DFT results

At the LDA level, the BaSr₂Fe₂O₆(101) surface in I4/mmm (3.8 Å slab) (remark: not the ground state; doubtful: it includes the strain energy of another functional's geometry) shows a surface energy of 1.10 J/m².

At the HSE06 level, the TaNb₂Ge₆(001) surface in C222 (20.2 Å slab) (remark: doubtful: it includes the strain energy of another functional's geometry) shows a surface energy of 1.99 J/m².

At the r²SCAN level, the (100) surface of TiMoAl2 in Imm2 (12.2 Å film) shows a work function of 4.04 eV.

According to r²SCAN, Zr substituting for Hf (7-fold site) in Hf5AgSn3 in P63/mcm (1 in 20) has a density of states within about 0.4 eV of the Fermi energy of 0.640 states/eV per atom.

According to vdW-DF3-opt2, a neutral Au-on-Pt antisite in PtAu in P63/mmc (48-atom cell) has a density of states within about 0.4 eV of the Fermi energy of 0.668 states/eV per atom.

At the HSE06 level, Nb₃Cu₂ in I4/mmm shows a density of states within about 0.4 eV of the Fermi energy of 0.408 states/eV per atom.

According to r²SCAN, Ti3Pt2Ga in P4/mmm has a density of states within about 0.4 eV of the Fermi energy of 0.881 states/eV per atom.

According to PET-OMat-S+D3(BJ) (machine-learned potential), the neutral Pᵢ defect in ordered Ga₀.₇₅Al₀.₂₅P₀.₆₂₅As₀.₃₇₅ in Pm (pure-element reservoirs, 32-atom supercell) has a ΔEf of 2.75 eV.